Simulation summary

At the SevenNet-l3i5+D3(BJ) (machine-learned potential) level, cubic SnTiO₃ (space group Pm3̄m) (started as Pm-3m) shows an energy relative to the P4mm structure of 88.35 meV/atom.
At the DFT (r2SCAN) level, Ta₄PdCu (space group P4/mmm) shows a density of 15.05 g/cm³, a mean distance to the nearest neighbour of 2.789 Å, a lattice constant a of 2.794 Å, a lattice constant c of 12.63 Å and a mean distance from the Ta site to its 13 nearest neighbours of 2.960 Å.
According to DFT-PBEsol, Zr₂IrRu₃ (space group R3̄m) (+0.75% biaxial strain in the (0001) plane) has an energy relative to the unstrained cell of 1.932 meV/atom and a mean in-plane stress, positive in tension of 3.036 GPa.
At the DFT-PBEsol level, Ti₃Co₂PtSi₃ (space group Cm) (+1% uniaxial strain along [001]) shows a volume of 14.5 Å³ per atom.